With r2SCAN ΔSCF on r2SCAN+rVV10 geometries, we obtain for a Xe atom (no bond to the surface) of reacted XeF2 (split into Xe (with no bond to the surface) and 2 × F (on Ti)) on (111) surface of TiN with a full NH overlayer where the next nitrogen layer would lie (coverage 1.08 per nm²) (remark: its lab check passed, but had no case like this; an idealized termination; other products may be lower; the hole is probably overscreened in this small cell) a Xe 3d5/2 core-level binding energy relative to E$_F$ (calibrated against one experimental peak) of 671.83 eV.

With PBEsol ΔSCF on r2SCAN+rVV10 geometries, we obtain for a Xe atom (no bond to the surface) of reacted XeF2 (split into Xe (with no bond to the surface), F (on Ga) and F (on As)) on clean (110)-oriented GaAs surface (coverage 0.74 per nm²) (remark: its lab check passed, but had no case like this; other products may be lower) a binding energy E$_b$ of the xenon 3d5/2 level with respect to the vacuum level of the surface without adsorbates (calibrated to one measured line) of 675.09 eV.